## As1 Ti2, film, in (001) orientation,, approx. thickness 14 Å, Zr instead of the outermost Ti
DFT (PBEsol) results
electron work function: 3.42 eV

## Ti2MoPt [P4/mmm]
HSE06 hybrid DFT results
mean atomic volume: 15.5 Å³ per atom